Simulation summary

[DFT (r2SCAN)] Cd6Zn2SSe7 in P3m1, +3% biaxial strain in the (0001) plane: strain energy = 12.94 meV/atom, average of the two in-plane principal stresses (tension taken as positive) = 2.493 GPa